DFT results

Within DFT (r2SCAN), PtRh2Ta (P4/mmm, No. 123) (spin-unpolarized) is found to have a calculated density of 16.35 g/cm^3, an E_coh of 6.85 eV per atom and an electronic DOS g(E_F) of 0.677 per eV per atom.
Os4Nd3Ge13 (Pm-3n, No. 223) was studied in DFT (r2SCAN), where its calculated density equals 9.35 g/cm^3, its ΔE vs. competing phases equals 66 meV atom⁻¹ and its electronic DOS g(E_F) equals 0.42 per eV per atom.
Experiment gives HgAg4Ge2S7 (Cc) a density of 5.321 g/cm³ (monoclinic, calculated from X-ray cell). Within DFT (r2SCAN), HgAg4Ge2S7 (Cc, No. 9) is found to have a calculated density of 5.24 g/cm^3, a ΔE vs. competing phases of 3 meV atom⁻¹ and an E_coh of 3.18 eV per atom.
Zr6Mg2N9 (C2, No. 5) was studied in DFT (r2SCAN), where its calculated density equals 5.72 g/cm^3, its E_coh equals 6.45 eV per atom and its electronic DOS g(E_F) equals 0.139 per eV per atom.
Al3Ti2 (C2/m, No. 12) was studied in DFT (PBEsol), where its calculated density equals 3.74 g/cm^3, its ΔE vs. competing phases equals 36 meV atom⁻¹ and its electronic DOS g(E_F) equals 0.67 per eV per atom.
Bi8As8O23 (P1, No. 1) was studied in r2SCAN+rVV10, where its calculated density equals 7.39 g/cm^3, its ΔE vs. competing phases equals 27 meV atom⁻¹ and its E_coh equals 4.18 eV per atom.
Within DFT (r2SCAN), NaKB2Te2O10 (C2, No. 5) is found to have a calculated density of 4.85 g/cm^3, a ΔE vs. competing phases of 170 meV atom⁻¹ and an E_coh of 4.56 eV per atom.
CsC5 (C2/c, No. 15) was studied in r2SCAN+rVV10, where its calculated density equals 4.09 g/cm^3, its E_coh equals 6.61 eV per atom and its electronic DOS g(E_F) equals 0.219 per eV per atom.
ZnMgCaP2 (P2/m, No. 10) was studied in DFT (r2SCAN), where its calculated density equals 3.15 g/cm^3, its ΔE vs. competing phases equals 6 meV atom⁻¹ and its E_coh equals 3.40 eV per atom.
BiInZr (P4/nmm, No. 129) was studied in r2SCAN+rVV10, where its calculated density equals 9.26 g/cm^3, its E_coh equals 4.05 eV per atom and its electronic DOS g(E_F) equals 0.664 per eV per atom.
BaIr2O6 (P21/m) was studied in DFT (r2SCAN), where its calculated density equals 7.88 g/cm^3, its E_coh equals 5.06 eV per atom and its electronic DOS g(E_F) equals 0.304 per eV per atom.
Within r2SCANh, Sn8Zn16TiSi7P32 (P-4, No. 81) is found to have a calculated density of 4.03 g/cm^3.
Within DFT (r2SCAN), LaHf3N4 (P63/mmc) is found to have a calculated density of 11.73 g/cm^3, a ΔE vs. competing phases of 43 meV atom⁻¹, an E_coh of 7.09 eV per atom and an electronic DOS g(E_F) of 0.30 per eV per atom.
TaNaSe2 (P63/mmc, No. 194) was studied in r2SCAN+rVV10, where its calculated density equals 7.55 g/cm^3 and its E_coh equals 4.83 eV per atom.
WS4 (C2/c) was studied in r2SCAN+rVV10, where its calculated density equals 4.42 g/cm^3, its ΔE vs. competing phases equals 242 meV atom⁻¹ and its E_coh equals 4.45 eV per atom.
Ge2MoO6 (P21/c, No. 14) was studied in r2SCAN+U, where its calculated density equals 6.27 g/cm^3 and its ΔE vs. competing phases equals 41 meV atom⁻¹.